Crystal	System	Theory	Remark	Log10 of the equilibrium fractional coverage by the intact molecule, ignoring reactions (250 °C)
methylated amorphous SiO2 (a model of SiOCH), with 2.8 Si-CH3 and 1.4 OH per nm²	trichloro(propyl)silane adsorbed, 1.45 nm² cell, gas at 10 Pa	transition-state theory on r²SCAN+rVV10	not checked against measurements; one patch of a glass that a learned potential made; the slab may have a lower form	-8.0